{"formula": "amorphous InGaZnO4", "case": "O atom (bonded to 2 In and 2 Zn; 3.87 Å from the defect) at an O vacancy holding one H (charge -1; as H on metal; the missing O was bonded to 1 In, 1 Ga and 1 Zn; nearest metals In at 1.9 Å, Ga at 2.1 Å, Zn at 2.1 Å, Ga at 2.8 Å and Ga at 3.2 Å)", "xc": "LAK on r2SCAN geometries", "remark": "such values missed their lab check; a learned potential made the glass; it may ionize in a larger cell; metals trap two of the electrons, and in HSE06 such forms are almost never as stable as charge +1", "oxygen-17 quadrupolar coupling C_Q [MHz]": -1.79}